First-principles data

PBEsol gives wurtzite GaN co-doped with Mg (16.7% of cation sites) and Sn (16.7% of cation sites) (stress-free, single Ga$_{32}$Mg$_{8}$Sn$_{8}$N$_{48}$ special quasirandom structure, lowest-barrier path found without constraints for polarization reversal in 48 formula units) (remark: not checked against measurements) an activation barrier for ferroelectric switching of 96.5 meV per formula unit.

LC-ωPBE-D3(BJ)/SMD//B3LYP-D4 gives acid hydrolysis of the Ti–O bond in the TiO$_{2}$ cluster model Ti(OH)$_{3}$-OTi(OH)$_{3}$ by aqueous H$_{3}$O⁺ (6 additional explicit water molecules, 1 M etchant, hydrolysis) (remark: this method missed its lab check; the metal has fewer neighbors than in many solids, so may react far more easily than its film; the metal may hold too few waters; ωB97M-V's barriers on metals are below measured ones; forms with a further bridge, which can be much lower, were left out) a free energy of activation ΔG$_{act}$ (25 °C, max. rise from reactants or any prior minimum) of 43.4 kJ/mol and a log10(k$_{Eyring}$/s⁻¹) per bond at 25 °C with 1 mol/L etchant of 5.2.